## chalcopyrite AgInS$_{2}$ (space group I-42d), point defect Lu$_{Ag}$, 25% Lu-doped
LDA results
remark: doubtful
net spin moment of the cell: 0.000 μB

## GaAl$_{2}$As$_{3}$ (space group P3m1), (11-20) face, 8.0 Å slab
HSE06@PBE results
ionization potential: 5.64 eV

## Hf3Te2 (space group I4/mmm), Al substituting for Hf (10-fold site), 16.7% Al
HSE06+D3(BJ) results
density of states within about 0.4 eV of the Fermi level: 0.351 states/eV per atom

## AuSnSbTe3 (space group P21/m), Br substituting for Te (next to 3 Au, 1 Sb and 2 Sn), 1 in 12
PBEsol results
substitution energy: -0.47 eV

## Ta2NbW3 (space group Cmmm), neutral W-on-Ta antisite (site 2 of 3), 36-atom cell
PBEsol results
density of states within about 0.4 eV of the Fermi level: 0.651 states/eV per atom

## Zn$_{3}$Cd$_{2}$S$_{3}$Se$_{2}$ (space group Immm)
MS-B86bl results
remark: doubtful: it includes the strain energy of another functional's geometry
formation energy: -0.34 eV per atom

## 2H-TaSe$_{2}$
rVV10 results
remark: doubtful: a reported test of magnetic order or of stability may not show what is said of it
density of states within about 0.4 eV of the Fermi level: 0.675 states/eV per atom

## CdHg$_{3}$Zn$_{4}$S$_{8}$ (space group P3m1), point defect Ga$_{Zn}$ (site 2 of 4), substitution level 1/12
PBEsol results
substitution energy: 1.08 eV

## Nb$_{3}$VN$_{4}$ (space group P3m1), neutral point defect Vac$_{Nb}$ (site 3 of 3), 32 atoms/cell
r²SCAN+SOC results
density of states within about 0.4 eV of the Fermi level: 0.511 states/eV per atom

## SrYPt$_{2}$P$_{2}$ (space group P-3m1)
r2SCAN results
density of states within about 0.4 eV of the Fermi level: 0.288 states/eV per atom

## InGaS$_{2}$ (space group P2$_{1}$/m), (010) face, 5.5 Å slab
HSE06 results
ionization potential: 5.49 eV

## ScZr$_{2}$Zn$_{6}$ (space group P6/mmm)
vdW-DF2 results
density of states within about 0.2 eV of the Fermi level: 0.766 states/eV per atom

## GaAl$_{2}$PSb$_{2}$ (space group P3m1)
r2SCAN results
lattice constant a: 4.209 Å
lattice constant c: 10.31 Å

## Ga$_{3}$AlP$_{4}$ (space group C222$_{1}$)
vdW-DF-C09 results
calculated widest gap near the Fermi level: 1.514 eV
calculated gap between filled and empty levels: 1.514 eV

## Fe$_{2}$CoPd$_{3}$ (space group P4/mmm), (110) face, 3.7 Å slab
r2SCAN results
work function: 4.65 eV

## Zr$_{2}$AuB$_{2}$ (space group Cmmm)
PBEsol results
lowest optical phonon at the zone centre (negative if imaginary): 100.5 cm⁻¹

## Pd$_{2}$Cu (space group I4/mmm), (110) face, 9.6 Å slab
PBEsol results
density of states within about 0.2 eV of the Fermi level: 1.328 states/eV per atom

## Si$_{5}$GeSn$_{4}$ (space group I-4m2), neutral point defect V$_{Sn}$ (site 2 of 2), 30-atom cell, chemical potentials of the pure elements
r2SCAN results
remark: doubtful: a label or description may not fit the structure that was computed
formation energy: 2.23 eV

## α-TiAu, point defect Cu$_{Au}$, substitution level 1/16
PBEsol results
substitution energy: 0.71 eV

## Cs$_{2}$SnCl$_{3}$Br (space group I4mm)
HSE06 results
lattice constant a: 5.586 Å
lattice constant c: 17.91 Å
density: 3.392 g/cm³
mean distance to the nearest neighbour: 3.032 Å
shortest distance between two atoms: 2.743 Å

## Nb$_{2}$Ga$_{3}$Al$_{3}$ (space group P-4m2), neutral point defect Ga$_{Nb}$, 32-atom cell, chemical potentials of the pure elements
HSE06 results
remark: doubtful: it includes the strain energy of another functional's geometry
formation energy: 3.69 eV

## Cu$_{2}$InO$_{4}$ (space group I4$_{1}$/a)
AM05 results
density of states within about 0.4 eV of the Fermi level: 0.482 states/eV per atom

## Pb$_{4}$SeTe$_{3}$ (space group Pm), neutral point defect V$_{Pb}$ (site 1 of 4), 32 atoms/cell
rev-vdW-DF2 results
calculated widest gap near the Fermi level: 0.347 eV
calculated gap between filled and empty levels: 0.000 eV

## Fe$_{2}$PtNi (space group R-3m)
PBEsol results
longitudinal speed of sound in a polycrystal: 5.320 km/s
transverse speed of sound in a polycrystal: 2.796 km/s
elastic Debye temperature: 402.9 K

## Zr$_{3}$Se$_{2}$Te$_{4}$ (space group P-3m1), point defect As$_{Se}$, substitution level 1/8
HSE06+D3(BJ) results
density of states within about 0.4 eV of the Fermi level: 0.166 states/eV per atom

## Y$_{4}$SiGeS$_{2}$ (space group I-4m2), point defect As$_{Ge}$, substitution level 1/4
r2SCAN results
substitution energy: -1.80 eV

## Rb2LiCdF6 (space group Fm-3m), Mg substituting for Li, 1 in 4
PBEsol results
substitution energy: -5.06 eV

## ikunolite (Bi4S3) (space group R-3m), neutral S vacancy (6-fold site), 28-atom cell, Bi-rich
HSE06+D3(BJ) results
remark: doubtful: it includes the strain energy of another functional's geometry
formation energy: 2.00 eV

## Mo$_{2}$C (space group P-31m), (10-10) face, 13.5 Å slab
PET-OMAD-S (machine-learned potential) results
surface energy: 3.33 J/m²

## Tl$_{2}$MnGeCl$_{6}$ (space group R-3)
vdW-DF2 results
remark: not the ground state
largest spin moment on one atom: 4.363 μB

## Ta$_{2}$Nb$_{5}$V$_{5}$ (space group P2/m)
PBEsol results
volume: 15.8 Å³ per atom

## RbKPtTe2 (space group Imm2)
SOGGA11 results
remark: doubtful
hole mass (harmonic mean over directions): 1.137 m_e